A H interstitial in c-silicon (in the q = -1 charge state) was studied in HSE06 hybrid DFT (remark: from a small supercell, whose images affect the defect strongly), where its smallest eigenvalue of the on-site force-constant matrix of H equals 2.1 eV/Å², its H self-force constant in the principal direction of intermediate stiffness equals 2.1 eV/Å² and its on-site force constant of H along the stiffest direction equals 3.8 eV/Å².
A H interstitial in zinc-blende boron phosphide (in the q = -1 charge state) was studied in DFT (PBEsol) (remark: from a small supercell, whose images affect the defect strongly), where its isotropic on-site force constant of H equals 4.1 eV/Å².